adlayer of atomic Si on Si-terminated TiSi(210) (axes b < c < a), lateral cell area: 0.97 nm²; rev-vdW-DF2 (remark: lies above a mixture of thinner and denser layers in rev-vdW-DF2); work function at a coverage of 10.3 per nm²: 4.93 eV; Bader net charge per adsorbed species (mean) at 10.3/nm²: -0.19 e; work function at a coverage of 12.3 per nm²: 4.77 eV; Bader net charge per adsorbed species (mean) at 12.3/nm²: -0.15 e
ZrN (No. 225), free-standing (100) slab, 1.83 nm thick,, 8 ML thick; RPBE on rescaled r2SCAN geometries (remark: this method missed its lab check on elements' work functions); work function Φ: 2.13 eV